At the DFT-r2SCAN level, Cs2Sr2SbAs (P4mm) shows an E_f of -1.0 eV per atom.

According to PBE0, anticotunnite dilithium oxide (ε_biax = -2.4% in the (001) plane) has a theoretical min. direct gap of 8.541 eV.